Simulation summary

PET-OMAD-S (machine-learned potential) run on Pt7Cu4 in P-1, (010) surface, 13.8 Å film finished: surface energy per unit area = 2.02 J m-2
PET-OMat-S (machine-learned potential) run on Hf2Ni4ZnAl in P-3m1, (10-10) surface, 10.5 Å film finished: surface energy per unit area = 2.33 J m-2
rMS-RPBEl run on rhombohedral Y3Se2 in R-3c, (10-11) surface, 11.3 Å thin film (remark: doubtful: it includes the strain energy of another functional's geometry) finished: surface energy per unit area = 0.72 J m-2
r2SCAN+SOC run on triclinic CdRbGeAs2 in P-1, (110) surface, 12.5 Å thin film (remark: doubtful: it includes the strain energy of another functional's geometry) finished: surface energy per unit area = 0.31 J m-2